First-principles data

Within r2SCAN, Nb substituting for Ce in ceria (CeO2) (space group Fm-3m) (1 in 8) is found to have an energy of substitution of 2.65 eV. Within PBEsol, Pb at the Ag position in a sheet of AgAuCl₄ (1 in every 6 substituted) is found to have a work function φ of 5.75 eV. The (001) surface of Ti3Pd4 (space group I4/mmm) (10.2 Å film) was studied in r2SCAN+SOC, where its work function φ equals 3.44 eV. Within BEEF-vdW, Au at the Pd position in Mg₂YPd (space group Cmcm) (1 in every 6 substituted) is found to have a density of states N(E) averaged over approximately E_F ± 0.4 eV of 0.589 states/eV per atom. Within r2SCAN+SOC, the (100) LaPtGa₂Al surface (space group Imm2) (4.3-Å-thick slab) (remark: doubtful: it includes the strain energy of another functional's geometry) is found to have a surface energy per unit area of 1.35 J/m^2. Within mBEEF, a neutral Au vacancy (8-fold site) in LaAu₅Ga₂Sn (space group P4/mmm) (36 atoms per supercell) is found to have a density of states N(E) averaged over approximately E_F ± 0.4 eV of 0.389 states/eV per atom. Cl at the F position (site 1 of 2) in Li₅HF₄ (space group R-3m) (1 in every 16 substituted) was studied in r2SCAN+D3(BJ), where its calculated largest spacing between adjacent energy levels near the Fermi level equals 5.747 eV and its calculated occupied-unoccupied gap equals 5.747 eV. the (11-20) PdAg₅Sn₂ surface (space group P3m1) (4.6-Å-thick slab) was studied in PET-OMAD-S (machine-learned potential), where its surface energy per unit area equals 0.81 J/m^2. A neutral Mn-on-Pd antisite in MnPdCu4 (space group F-43m) (24-atom cell, from the pure elements) was studied in r2SCAN, where its formation enthalpy equals 0.57 eV. the (100) Ca₂PtAu surface (space group P2₁/m) (10.8-Å-thick slab) was studied in HSE06, where its work function φ equals 2.49 eV. Within AM05, neutral interstitial Fe in FeAl₅ (space group P2₁/m) (supercell of 36 atoms, under iron-rich conditions) (remark: doubtful: it includes the strain energy of another functional's geometry) is found to have a formation enthalpy of 0.55 eV. the (100) YRhBi₂ surface (space group P4/nmm) (6.8-Å-thick slab) was studied in PBEsol, where its surface energy per unit area equals 0.85 J/m^2. Within PET-OMat-S (machine-learned potential), VAlO3 (space group P21/m) (remark: not the ground state) is found to have a lowest Γ-point phonon frequency excluding acoustic modes (imaginary reported as negative) of 179.7 1/cm. Within vdW-DF3-opt1, W at the Hf position in CaHfCu₄Al₂ (space group P-6m2) (1 in every 4 substituted) is found to have a density of states N(E) averaged over approximately E_F ± 0.4 eV of 0.413 states/eV per atom. Within r2SCAN, the (11-20) surface of kotulskite (PdTe) (space group P6₃/mmc) (12.5-Å-thick slab) is found to have a surface energy per unit area of 0.50 J/m^2. Within HSE06, CsBC₄N₄ (space group C2/c) (remark: doubtful: the cell isn't fully relaxed) is found to have a calculated largest spacing between adjacent energy levels near the Fermi level of 8.155 eV and a calculated occupied-unoccupied gap of 8.155 eV. Within r2SCAN, Rb₂PtTe₂ (space group Immm) is found to have a calculated bandgap of 1.15 eV. In experiments on GaSb (F-43m), a = 6.1 Å (cubic). Within r2SCAN, zinc-blende GaSb is found to have a cell length a of 6.130 Å. A neutral Sr vacancy in SrPtAl₂ (space group R-3m) (32 atoms per supercell, pure elements as reference) was studied in PBEsol, where its formation enthalpy equals 2.20 eV. Within r2SCAN+rVV10, Ti5O (space group C2/c) is found to have a formation energy from the elements of -1.06 eV/atom. Within N12, ordered Ca₂Al₀.₅Ga₁.₅O₅ (space group C2) (remark: doubtful) is found to have a hole effective mass (harmonic mean over directions) of 1.384 mₑ. the (110) RuNi₂Ga₃ surface (space group P4/mmm) (8.5-Å-thick slab) was studied in HISS+SOC, where its calculated bandgap equals 0.00 eV. ordered In₀.₈Al₀.₂P₀.₈As₀.₂ (space group I-4m2) was studied in optPBE-vdW, where its calculated bandgap equals 0.75 eV. the (010) CsO₃ surface (space group P2₁/c) (9.0-Å-thick slab) was studied in LDA (remark: doubtful: the cell's symmetry or starting geometry may have kept it from a lower structure), where its density of states N(E) averaged over approximately E_F ± 0.2 eV equals 0.667 states/eV per atom. A neutral Hf vacancy in a sheet of Hf₂TaSe₆ (27 atoms per supercell) was studied in PBEsol (remark: doubtful), where its density of states N(E) averaged over approximately E_F ± 0.4 eV equals 0.322 states/eV per atom. the (10-10) Ca₂HfIr₃ surface (space group P6₃/mmc) (14.7-Å-thick slab) was studied in r2SCAN (remark: doubtful), where its density of states N(E) averaged over approximately E_F ± 0.2 eV equals 0.636 states/eV per atom. Within r2SCAN+rVV10, Fe at the Al position in CoPtNiAl (space group Cm) (1 in every 9 substituted) (remark: doubtful: it includes the strain energy of another functional's geometry) is found to have an energy of substitution of 0.36 eV. the (11-20) NbWSi₂C₄ surface (space group P3m1) (4.7-Å-thick slab) was studied in r2SCAN, where its work function φ equals 4.33 eV. Within r2SCAN, the (100) Ti₂NbGe₂ surface (space group P4/mbm) (13.6-Å-thick slab) is found to have a surface energy per unit area of 2.42 J/m^2. A neutral In vacancy (site 1 of 4) in In₄GaAlP₆ (space group P3m1) (48 atoms per supercell, pure elements as reference) was studied in r2SCAN (remark: doubtful), where its formation enthalpy equals 4.45 eV. Within r2SCANh, SrScAgTe₂Se (space group Cmc2₁) (remark: doubtful: it includes the strain energy of another functional's geometry) is found to have an alloy formation enthalpy from the Cmcm parent compounds SrScAgTe₃ and SrScAgSe₃ of 15.46 meV/atom. Sn at the Mg position (13-fold site) in Mg₂Ga (space group P-62c) (with 8.33% tin) was studied in r2SCAN, where its density of states N(E) averaged over approximately E_F ± 0.4 eV equals 0.312 states/eV per atom.